ordered YSc0.5In1.5N3 in Pm / B3LYP (remark: doubtful: it includes the strain energy of another functional's geometry) / energy of mixing ΔE_mix (reference states: YSc2N3 and YIn2N3, both in space group Cmcm) 12.21 meV atom⁻¹